cubic Na4MgFe3F12 [Im-3m] was studied in PBE+U, where its enthalpy of formation equals -2.87 eV per atom. MoRe [Cmm2] was studied in GGA-PBE, where its enthalpy of formation equals 0.12 eV per atom. rhombohedral CdSiSeTe2 [R3m] was studied in rVV10, where its enthalpy of formation equals -0.05 eV per atom. Within GGA-PBE, rhombohedral Cs4HfGeCl12 [R-3m] (remark: doubtful: it includes the strain energy of another functional's geometry) is found to have an enthalpy of formation of -1.76 eV per atom. monoclinic Co3NiSb2As6 [P2/m] was studied in GGA-PBE, where its enthalpy of formation equals -0.22 eV per atom. Within GGA-PBE, orthorhombic NiCuAl [Pmmm] (remark: doubtful: it includes the strain energy of another functional's geometry) is found to have an enthalpy of formation of 0.15 eV per atom. trigonal CuAlTe2 [P3m1] was studied in DFT-LDA (remark: doubtful: it includes the strain energy of another functional's geometry), where its enthalpy of formation equals -0.23 eV per atom. tetragonal SnCuS2 [P4mm] was studied in rev-vdW-DF2, where its enthalpy of formation equals -0.29 eV per atom.